First-principles data

NbPdZn2 (space group P4/mmm) by PET-MAD-S 1.6 (machine-learned potential) -> enthalpy of formation -0.31 eV/atom
SrCoSi (space group P4/nmm), Si_Co⁰ defect, relative to the pure elements, supercell of 24 atoms by MACE-MPA-0 (machine-learned potential) -> formation enthalpy 0.97 eV
Sr2CuZn2Sb3 (space group P63/mmc), neutral Cu-on-Zn antisite, 48-atom cell, from the pure elements by r²SCAN+rVV10 (remark: doubtful) -> formation enthalpy 0.51 eV
tetragonal CsTcO₄, (001) surface, 13.9 Å thin film by LDA -> electron affinity (EA) 3.93 eV
Co₅Al (space group P6̄2m), (101̄0) surface, 14.9 Å thin film by r2SCAN -> electron work function 4.55 eV
Mo₃Ir (space group Pm3̄n), Ta_Mo defect, x_Ta = 8.33% by PBEsol -> N(E) within ~0.4 eV of EF 1.056 states/eV per atom
In₂AlPSb₂ (space group I4̄m2), Pb_Al defect, 1 in every 5 substituted by PBEsol (remark: doubtful) -> ΔE_sub 1.02 eV
Mo₄WAl (space group C2/m) by PBEsol -> longitudinal sound speed in the polycrystalline material 6.097 km s⁻¹, polycrystalline shear wave velocity 3.268 km s⁻¹, θD from the mean sound velocity 438.3 K
Mn₂Pd₃ (space group I4/mmm), Pt_Pd defect (next to 5 Mn and 9 Pd), x_Pt = 16.7% by r²SCAN+rVV10 (remark: not the ground state; doubtful: the cells may differ in a second way, such as a distortion that only some of them made, so their differences needn't come from the stated change) -> N(E) within ~0.4 eV of EF 0.363 states/eV per atom, spin polarisation in the vicinity of the Fermi level -23.91 %
Mg₂RhAu (space group P4/mmm), (110) surface, 9.1 Å thin film by HSE06 -> electron work function 4.32 eV
Ta₄Ir₅Zn (space group P4/mmm), (101) surface, 11.4 Å thin film by HSE06 -> electron work function 4.26 eV
Mg₄Au₃Ga (space group P4/mmm), (110) surface, 9.3 Å thin film by PBEsol -> surface energy 0.88 J m⁻²
NbW₃S₂Se₆ (space group Imm2) by r2SCAN -> N(E) within ~0.4 eV of EF 0.325 states/eV per atom
RbVP₂S₇ (space group C2), neutral vanadium self-interstitial, relative to the pure elements, supercell of 33 atoms by MACE-MPA-0 (machine-learned potential) (remark: doubtful: a label or description may not fit the structure that was computed) -> formation enthalpy -0.29 eV
PtS₂ (space group Pbca), two-dimensional (2D) nanosheet, 3-layer by sX-LDA -> E_vac − E_VBM 6.11 eV
Ru2Cl5I (space group Amm2), Mn substituting for Ru, 1 in 8 by r2SCAN (remark: doubtful: it includes the strain energy of another functional's geometry) -> ΔE_sub -2.23 eV